DFT results

[r2SCAN+rVV10] SnSe7 (space group No. 1): average volume per atom = 27.2 Å³/atom
[r2SCAN meta-GGA] Ga3Zn2Cu3S8 (space group No. 81): total magnetic moment per atom = 0.00 μB per atom